DFT results

Formula	Symmetry	Method	Shear modulus [GPa]	Young's modulus E [GPa]
Th2SnN2Br	P4/nmm	r2SCAN meta-GGA	38	95